First-principles data

Formula, Symmetry, Functional, Remark, "E_mix (ref. Al5PAs4 and Al5PSb4, both Imm2) [meV per atom]"
ordered AlP0.2Sb0.4As0.4, Cm, SCAN, doubtful: it includes the strain energy of another functional's geometry, 21.47